With r2SCAN, we obtain for the (10-10) surface plane of RuNb2 (space group P-3m1) (top layer NbRu, then 2 Nb) a γ_surf of 2.7 J m⁻². With r2SCAN, we obtain for the random-alloy phase of Cu1.5P0.5O (space group Pn-3m) (remark: The cell didn't keep the structure that is given, since its atoms moved up to 2.7 Å from their sites and it was strained by 6%, so its values are those of a distorted form) an average volume per atom of 14 Å³/atom. Calculations on a Co atom occupying a Mg lattice site (CoMg) in ordered MgSe0.5S0.5 (space group R-3m) with HSE06 yield a charge-state transition level (0/-) referenced to the VBM of 2.03 eV and a charge-state transition level (0/-) under the CBM of 0.87 eV. Calculations on Mo on As's site in AlAsO4 (space group P3121) (in the growth that favours it most) with r²SCAN with HSE06 band edges yield a defect formation energy at mid-gap of 0.53 eV. With r²SCAN with HSE06 band edges, we obtain for a Li atom occupying a Mg lattice site (LiMg) in PtPd2MgO6 (space group Cmmm) (chemical potentials set by the host's decomposition products) a formation energy at the VBM for charge state 0 of 0.89 eV and a formation energy at the VBM for charge state -1 of 0.90 eV. With r2SCAN, we obtain for the (001) surface plane of Ti2Hf2C3 (space group C2/m) (top layer Ti, then C) a shift of the outer Ti atoms toward the vacuum, relative to the slab midplane of -0.12 Å. Calculations on Cs vacancy in CsCuS4 (space group P212121) with r²SCAN+rVV10 with HSE06 band edges (remark: further charges may be stable) yield a charge-state transition level (0/-) referenced to the VBM of 0.26 eV and a charge-state transition level (0/-) under the CBM of 2.59 eV. Calculations on an interstitial Ta atom (Ta(i)) in zincblende GaAs (space group F-43m) with r²SCAN with HSE06 band edges yield a zero-phonon line energy E_ZPL for capture of a hole by the defect with charge +1 of 0.80 eV, a relaxation energy for hole capture in charge state +1 of 0.22 eV, a mean phonon energy of the q → q + 1 hole-capture transition with q = +1 of 22 meV, a lower limit on the Huang–Rhys factor for hole capture by a center of charge +1 of 10.3, a classical hole capture barrier from the configuration coordinate diagram (initial charge +1) of 0.37 eV and a PL peak position for radiative hole capture by the +1 charge state of 0.58 eV. Calculations on the (111) surface plane of spinel CdY2S4 (space group Fd-3m) (top layer a half layer of Y, then Cd, from the bulk band edges) with r²SCAN+rVV10 yield an electron affinity χ of 3.4 eV. Calculations on a neutral P vacancy (VP) in MnH2CPO6 (space group C2/m) (at the P-rich extreme) with r²SCAN+U yield an unrelaxed defect formation energy of 15.98 eV and a change in total magnetic moment of 1 μB. Calculations on the (100) surface plane of tetragonal perovskite SnTiO3 (space group P4mm) (top layer SnO, then TiO2, from the bulk band edges) with r2SCAN yield an electron affinity χ of 3.4 eV. With HSE06, we obtain for Se vacancy in Zn2SeS (space group P-4m2) (remark: further charges may be stable) a charge-state transition level (2+/0) referenced to the VBM of 1.43 eV, a charge-state transition level (2+/0) under the CBM of 1.33 eV, a charge-state transition level (0/2-) referenced to the VBM of 2.48 eV and a charge-state transition level (0/2-) under the CBM of 0.28 eV. With r2SCAN, we obtain for the (110) surface of Ge2O3F2 (space group P-1) (ending in half a plane of F over GeF, from the bulk band edges) an electron affinity χ of 5.6 eV. With r2SCAN, we obtain for the (100) surface plane of In4NiCa (space group Cmcm) (top layer In4NiCa, then In4NiCa) a direction-averaged surface stress (tensile positive) of 1.3 N/m. Calculations on a pair of Be_Ho and Ho_Be antisite defects in Be13Ho (space group Fm-3c) (charge: 0) with r2SCAN (remark: ends as another defect, in which an exchanged atom lies far from the site that it was given) yield an energy cost of swapping two nearby atoms of 5.78 eV. Calculations on interstitial H in BaMoO4 (space group P21/m) with DD-RSH-CAM (remark: further charges may be stable) yield a charge-state transition level (+/0) referenced to the VBM of 5.11 eV, a charge-state transition level (+/0) under the CBM of 2.45 eV, a charge-state transition level (0/-) referenced to the VBM of 5.93 eV and a charge-state transition level (0/-) under the CBM of 1.63 eV. With r²SCAN with HSE06 band edges, we obtain for Cd vacancy in CdO (space group Fm-3m) (in the growth that favours it most) a formation energy at the VBM for charge state +2 of 3.20 eV, a formation energy at the VBM for charge state +1 of 3.68 eV and a formation energy at the VBM for charge state -2 of 4.88 eV. Calculations on the (110) surface plane of InAgTeS (space group I212121) (top layer S, then AgIn, from the bulk band edges) with r²SCAN+rVV10 yield an electron affinity χ of 4.9 eV. Calculations on antisite Hg on the Mg sublattice (HgMg) in HgMg2Te3 (space group Cc) (4a site, fractional coordinates 0, 0.08, 0, growth limit where the defect forms most readily) with r²SCAN+rVV10 with HSE06 band edges (remark: further charges may be stable) yield a defect formation energy at mid-gap of -0.01 eV. With r2SCAN, we obtain for interstitial N diffusion in wurtzite BeO (charge state -1) a 3D migration energy barrier Em of 1.69 eV. Calculations on a dilute B solute on Si's site in C49 TiSi2 (space group Cmcm) with r2SCAN yield a solution energy at the solubility limit of 1.18 eV and a volume change of -6.9 Å³ per solute atom. Calculations on B on Ga's site next to Si on Ga's site in wurtzite GaN (space group P63mc) with r2SCAN yield a binding energy of the complex for B(Ga)× + Si(Ga)• → (B(Ga)-Si(Ga))• (positive if bound) of -0.07 eV. With r²SCAN with HSE06 band edges, we obtain for an interstitial H atom (H(i)) in V2Mg3O8 (space group R-3m) a charge-state transition level (+/0) referenced to the VBM of 3.14 eV and a charge-state transition level (+/0) under the CBM of 1.84 eV. With HSE06, we obtain for the (10-1) surface plane of alpha-CuI2O6 (top layer O (out of IO), then O, I (out of IO) and IO, from the bulk band edges) an electron affinity χ of 4.2 eV. Calculations on the (001) surface plane of Tl2CS3 (space group C2/c) (top layer S, then Tl, from the bulk band edges) with HSE06 yield an electron affinity χ of 2.8 eV. With r²SCAN+rVV10, we obtain for the (010) surface plane of ordered CaSe0.8S0.2 (space group Immm) (top layer Ca5Se4S, then Ca5Se4S) a shift of the outer Ca atoms toward the vacuum, relative to the slab midplane of -0.08 Å, a shift of the outer Se atoms toward the vacuum, relative to the slab midplane of 0.07 Å and a shift of the outer S atoms toward the vacuum, relative to the slab midplane of -0.06 Å. Calculations on vacancy-mediated O self-diffusion in LaCO (space group C2/m) (ion charge: -2, path: the easiest) with HSE06 on a learned potential's paths yield an activation energy for migration of 0.53 eV. With r2SCAN, we obtain for the (0001) surface plane of AgIr2Mg3Y3 (space group P-62m) (top layer Y3Ag, then Mg3Ir2) an E_vac − EF of 3.2 eV. Calculations on the (0001) surface plane of Ti6N (space group P-31m) (top layer 3 Ti, then N) with r2SCAN yield an E_vac − EF of 4.6 eV. With r2SCAN, we obtain for the (001) surface plane of orthorhombic Cu3SmBa2O7 (top layer Cu, then 2 O) an E_vac − EF of 5.8 eV. With r2SCAN, we obtain for the (001) surface plane of CrNa2O4 (space group Cmcm) (top layer a half layer of Na, then O) a direction-averaged surface stress (tensile positive) of 0.2 N/m. Calculations on the (100) surface plane of TaLi4O5 (space group I4/m) (top layer Li, then O) with r2SCAN yield an E_vac − EF of 5.8 eV.